Computed values

When a (11-20)-oriented surface of InAlN2 (space group P3m1) (5.0 Å thick) is calculated with HSE06@PBE, the conduction band minimum below the vacuum level is 4.2 eV.
We ran PBE+D3(BJ) on a (10-10)-oriented surface of wurtzite magnesium telluride (8.0 Å thick) and found that its ionization potential (IP) is 5.8 eV.
We ran MACE-MPA-0 (machine-learned potential) on a (110)-oriented surface of Heusler TiCo2Mn (space group Fm-3m) (6.2 Å thick) and found that its E_surf is 2.0 J/m².
We ran PBEsol on a neutral O monovacancy (V_{O}) (next to 1 Al, 2 Ga and 1 Zn) in Zn2Ga3AlO8 (space group R-3m) (supercell of 28 atoms) and found that its mean outward NN displacement Δr around the defect is -0.086 Å and its maximum host-atom displacement is 0.341 Å.
We ran PBE+D3(BJ) on a free-standing 2D crystal of Nb2SeS3Br4 (space group Cm) (1 ML) and found that its formation enthalpy is -0.9 eV atom⁻¹.
When N substituting for O (next to 1 Ta) in Sr4AlTaO8 (space group C2/m) (6.25% N) is calculated with r2SCAN, the total spin moment ms of the cell is 1 μ_B and the largest local magnetic moment (spin contribution) is 0.618 μ_B.
When neutral C in an interstitial position (C_{i}) in ZrTiH4 (space group C2/m) (supercell of 24 atoms) is calculated with PBEsol, the mean density of states in a window of roughly ±0.4 eV centred on EF is 0.355 states/eV per atom.
When InGaAl2O6 (space group Cm) is calculated with PBEsol, the average distance from Al to its 4 nearest neighbors is 1.785 Å.
We ran PBE on a (11-20)-oriented surface of Cs2BrCl (space group R-3m) (10.0 Å thick) and found that its conduction band minimum below the vacuum level is 1.3 eV.
When MgZnCd2O4 (space group Cmc21) is calculated with MACE-MPA-0 (machine-learned potential), the mean atomic volume is 14 Å³/atom.
When Sb2STe2 (space group C2/m) is calculated with PET-MAD-S 1.6+D3(BJ) (machine-learned potential), the mean atomic volume is 30 Å³/atom.
When a (11-20)-oriented surface of InScZnO4 (space group R3m) (3.4 Å thick) is calculated with PBE, the ionization potential (IP) is 5.8 eV.